Computed values

## MgZr₂Cu₆ intermetallic in P6/mmm, #191
r2SCAN results
d_NN(Cu–Cu): 2.44 angstrom
Mg–Cu nearest-neighbor distance: 2.82 angstrom
d_NN(Zr–Zr): 2.82 angstrom

## lithium plutonium chloride Li₂PuCl₆ in P4₂/mnm, #136
r2SCAN+U results
Li–Cl nearest-neighbor distance: 2.56 angstrom
Pu–Cl nearest-neighbor distance: 2.61 angstrom

## barium gold aluminum silicide Ba₂AuAl₄Si₃ in P4̄m2, #115
r2SCAN results
Al–Si nearest-neighbor distance: 2.61 angstrom
Au–Al nearest-neighbor distance: 2.61 angstrom
Ba–Au nearest-neighbor distance: 3.46 angstrom

## TlCo₂SbCl₈ in C2/m, #12
r2SCAN+U+rVV10 results
Co–Cl nearest-neighbor distance: 2.21 angstrom
Sb–Cl nearest-neighbor distance: 2.63 angstrom
Tl–Cl nearest-neighbor distance: 3.23 angstrom

## potassium europium iron phosphide KEuFe₄P₄ in P4/mmm, #123
r2SCAN results
Fe–P nearest-neighbor distance: 2.26 angstrom
Eu–P nearest-neighbor distance: 3.14 angstrom
K–P nearest-neighbor distance: 3.42 angstrom

## CaMnNiP2 in I-4m2
r2SCAN results
Mn–P nearest-neighbor distance: 2.33 angstrom
Ni–P nearest-neighbor distance: 2.33 angstrom
Ca–P nearest-neighbor distance: 3.03 angstrom

## K3O in C2/m
r2SCAN+rVV10 results
K–O nearest-neighbor distance: 2.60 angstrom

## lanthanum indium sulfide LaInS₂ in P6₃/mmc, #194
r2SCAN+rVV10 results
La–S nearest-neighbor distance: 2.89 angstrom
In–S nearest-neighbor distance: 3.25 angstrom

## strontium magnesium phosphide Sr₂MgP₂ in Ibam, #72
r2SCAN+rVV10 results
Mg–P nearest-neighbor distance: 2.57 angstrom
Sr–P nearest-neighbor distance: 3.04 angstrom

## C₇H₆N₆O₆ in P1̄, #2
r2SCAN+rVV10 results
H–N nearest-neighbor distance: 1.01 angstrom
C–H nearest-neighbor distance: 1.08 angstrom
O–N nearest-neighbor distance: 1.22 angstrom
C–N nearest-neighbor distance: 1.31 angstrom

## Cs3SnPS7 in P-1
r2SCAN+rVV10 results
P–S nearest-neighbor distance: 1.99 angstrom
d_NN(S–S): 2.05 angstrom
Sn–S nearest-neighbor distance: 2.33 angstrom
Cs–S nearest-neighbor distance: 3.44 angstrom

## strontium rhodium zinc antimonide Sr₂Rh₃ZnSb₄ in P4̄m2, #115
r2SCAN results
Rh–Sb nearest-neighbor distance: 2.62 angstrom
Zn–Sb nearest-neighbor distance: 2.72 angstrom
Sr–Sb nearest-neighbor distance: 3.47 angstrom

## Pd₂AuZn₃ intermetallic in P4/mmm, #123
r2SCAN results
Pd–Zn nearest-neighbor distance: 2.63 angstrom
Au–Zn nearest-neighbor distance: 2.75 angstrom

## zirconium manganese silicide Zr₆MnSi₂ in P6̄2m, #189
r2SCAN results
Zr–Mn nearest-neighbor distance: 2.64 angstrom
Zr–Si nearest-neighbor distance: 2.83 angstrom

## NaPbInTe3 in P21/m
r2SCAN+rVV10 results
In–Te nearest-neighbor distance: 2.71 angstrom
Pb–Te nearest-neighbor distance: 3.03 angstrom
Na–Te nearest-neighbor distance: 3.15 angstrom

## K₂ZrSe₂S in C2/c, #15
r2SCAN+rVV10 results
Zr–S nearest-neighbor distance: 2.33 angstrom
Zr–Se nearest-neighbor distance: 2.62 angstrom
K–S nearest-neighbor distance: 3.12 angstrom

## PdPt₁₅Zn₄ intermetallic in P4/mmm, #123
r2SCAN results
d_NN(Pt–Pt): 2.74 angstrom
Pt–Zn nearest-neighbor distance: 2.74 angstrom
Pd–Pt nearest-neighbor distance: 2.76 angstrom

## ZrPdZn₂ intermetallic in Pmmn, #59
r2SCAN results
Pd–Zn nearest-neighbor distance: 2.65 angstrom
Zr–Zn nearest-neighbor distance: 2.76 angstrom

## barium calcium zinc oxide BaCaZnO₃ in Cmcm, #63
r2SCAN results
Zn–O nearest-neighbor distance: 1.92 angstrom
Ca–O nearest-neighbor distance: 2.39 angstrom
Ba–O nearest-neighbor distance: 2.79 angstrom

## Sc₂CoRh intermetallic in Fm3̄m, #225
r2SCAN results
Sc–Co nearest-neighbor distance: 2.76 angstrom
Sc–Rh nearest-neighbor distance: 2.76 angstrom

## In₇Ga₄ intermetallic in P6̄m2, #187
r2SCAN results
In–Ga nearest-neighbor distance: 2.80 angstrom
d_NN(In–In): 3.36 angstrom

## NaTbP4O12 in P21/c
r2SCAN results
P–O nearest-neighbor distance: 1.48 angstrom
Tb–O nearest-neighbor distance: 2.31 angstrom
Na–O nearest-neighbor distance: 2.35 angstrom

## La₅Mg₃ intermetallic in P4/mmm, #123
r2SCAN results
La–Mg nearest-neighbor distance: 3.43 angstrom

## Pd₁₅AlSn₄ intermetallic in P4/mmm, #123
r2SCAN results
Pd–Al nearest-neighbor distance: 2.72 angstrom
d_NN(Pd–Pd): 2.72 angstrom
Pd–Sn nearest-neighbor distance: 2.82 angstrom

## C26H28N6 in P-1
r2SCAN+rVV10 results
C–H nearest-neighbor distance: 1.08 angstrom
C–N nearest-neighbor distance: 1.34 angstrom

## InSbTe₂ in R3̄m, #166
r2SCAN+rVV10 results
Sb–Te nearest-neighbor distance: 3.11 angstrom
In–Te nearest-neighbor distance: 3.19 angstrom

## WNi₁₅Al₄ intermetallic in P4/mmm, #123
r2SCAN results
Ni–Al nearest-neighbor distance: 2.46 angstrom
d_NN(Ni–Ni): 2.48 angstrom
W–Ni nearest-neighbor distance: 2.51 angstrom

## scandium americium oxide ScAm₆O₁₂ in R3̄, #148
r2SCAN results
Sc–O nearest-neighbor distance: 2.13 angstrom
Am–O nearest-neighbor distance: 2.24 angstrom

## Na₂SeF₆ in P3̄1m, #162
r2SCAN results
Se–F nearest-neighbor distance: 1.95 angstrom
Na–F nearest-neighbor distance: 2.29 angstrom

## ZrHg2In in P4/mmm
r2SCAN results
d_NN(Hg–Hg): 3.09 angstrom
Zr–In nearest-neighbor distance: 3.09 angstrom

## Li4ZnReO6 in C2
r2SCAN results
Re–O nearest-neighbor distance: 1.87 angstrom
Li–O nearest-neighbor distance: 2.05 angstrom
Zn–O nearest-neighbor distance: 2.07 angstrom

## calcium titanium nitride CaTi₂N₃ in Immm, #71
r2SCAN results
Ti–N nearest-neighbor distance: 1.93 angstrom
Ca–N nearest-neighbor distance: 2.66 angstrom